Computed values

tetragonal manganese palladium silicide (MnPd₅Si) in No. 123, (1 1 2) slab | DFT-r2SCAN | r2SCAN Ead(CO) -1.601 eV
rhombohedral sodium copper antimonide (NaCu₃Sb₂) in No. 166, (0001) slab, slab: large | DFT-r2SCAN | r2SCAN Ead(CO) -0.28 eV
orthorhombic hafnium manganese arsenide (HfMnAs) in No. 62, (2 1 0) slab | DFT-r2SCAN | r2SCAN Ead(CO) -1.96 eV | r²SCAN ΔE_ads(C) 2.11 eV | r2SCAN adsorption energy of C relative to that of CO 4.07 eV
Zr2Ni3Rh3 in Pmmm, (112) surface | DFT-r2SCAN | r2SCAN Ead(CO) -2.514 eV
tetragonal intermetallic TiRu₄Al₃ in No. 139 | DFT-r2SCAN (remark: −2.62 eV on another face) | r2SCAN Ead(CO) -2.378 eV
(101̄0)-oriented hexagonal Ti₄SiN₃ surface in No. 194 | DFT-r2SCAN | r2SCAN Ead(CO) -1.249 eV
Ti3Al5 in Pmmm, (112) surface | DFT-r2SCAN | r2SCAN Ead(CO) -2.108 eV
orthorhombic intermetallic YNiCu in No. 63 | DFT-r2SCAN (remark: −2.24 eV on another face) | r2SCAN Ead(CO) -2.02 eV
orthorhombic uranium iridium silicide (UIrSi) in No. 62, (1 0 1) slab, slab: large | DFT-r2SCAN | r2SCAN Ead(CO) -1.894 eV
tetragonal zirconium tantalum nitride (ZrTaN) in No. 129, (0 0 1) slab | DFT-r2SCAN | r2SCAN Ead(CO) -0.87 eV
Bi4Sb2S9 in C2/c, (11-2) surface, slab: large | DFT-r2SCAN | r2SCAN Ead(CO) -0.11 eV
KUBr6 in R-3, (11-20) surface, slab: large | DFT-r2SCAN | r2SCAN Ead(CO) -0.20 eV
monoclinic titanium nitride (Ti₅N₂) in No. 15 | DFT-r2SCAN | r2SCAN Ead(CO) -4.257 eV
TiB in Pnma | DFT-r2SCAN | r2SCAN Ead(CO) -3.863 eV
(1 1 1)-oriented cubic intermetallic Ta₃MnPt₁₂ surface in No. 229 | DFT-r2SCAN | r2SCAN Ead(CO) -1.55 eV | r²SCAN ΔE_ads(C) 3.32 eV | r2SCAN adsorption energy of C relative to that of CO 4.87 eV
(1011)-oriented tetragonal intermetallic Fe₃Pd₈ surface in No. 139, slab: large | DFT-r2SCAN | r2SCAN Ead(CO) -1.359 eV
(0 1 3)-oriented orthorhombic intermetallic MnPd₂ surface in No. 62 | DFT-r2SCAN | r2SCAN Ead(CO) -1.92 eV
rock-salt TiN in Fm-3m, (100) surface, slab: large | DFT-r2SCAN | r2SCAN Ead(CO) -0.749 eV
(101̄0)-oriented 413 MAX phase AlTi₄N₃ surface | DFT-r2SCAN | r2SCAN Ead(CO) -1.68 eV
tetragonal magnesium iridium aluminum boride (Mg₂Ir₅AlB₂) in No. 127, (0 0 1) slab, slab: large | DFT-r2SCAN | r2SCAN Ead(CO) -2.68 eV
(0 1 1̄)-oriented triclinic intermetallic Ni₃Pt₂ surface in No. 2 | DFT-r2SCAN | r2SCAN Ead(CO) -1.759 eV
NdRh2Si2 in I4/mmm, (001) surface, slab: large | DFT-r2SCAN | r2SCAN Ead(CO) -2.021 eV
Sc2NbAlB8 in P6/mmm, (0001) surface | DFT-r2SCAN | r2SCAN Ead(CO) -1.35 eV
(101̄1)-oriented anti-NiAs-type RhB surface, slab: large | DFT-r2SCAN | r2SCAN Ead(CO) -1.459 eV